DFT results

Task: estimate the r2SCAN result for a (001)-oriented HfZr2N surface [Cmc21] (outermost layer Zr, subsurface HfZr).
Answer: workfunction 4.40 eV

Q: What does r2SCAN give for the (001) surface of La2Fe2Si2C [C2/m] (ending in La over Si)?
A: The workfunction is 2.50 eV.

Task: estimate the r2SCAN+rVV10 result for a (103)-oriented CuInGa4Se8 surface [P-42m] (outermost layer a half-occupied layer of CuIn, subsurface 2 Se).
Answer: workfunction 5.19 eV

Q: What does r2SCAN give for a (001)-oriented Mg4Rh3Cu surface [I4/mmm] (outermost layer 2 Mg, subsurface 2 Rh)?
A: The workfunction is 3.02 eV.

Q: What does r2SCAN give for a (001)-oriented Ca2Cu6P5 surface [I4/mmm] (outermost layer a half-occupied layer of P, subsurface 2 Cu, P and Ca)?
A: The workfunction is 5.69 eV.

Q: What does r2SCAN give for the (10-10) surface of Laves phase U2Fe3Ge [P63/mmc] (ending in half a plane of Ge over 2 Fe)?
A: The workfunction is 4.39 eV.

Q: What does r2SCAN give for a (101)-oriented Sn3Ge surface [P-4m2] (outermost layer SnGe, subsurface Sn)?
A: The workfunction is 4.49 eV.

Q: What does r2SCAN give for a (100)-oriented L12 TiIr3 surface (outermost layer 2 Ir, subsurface TiIr)?
A: The workfunction is 5.05 eV.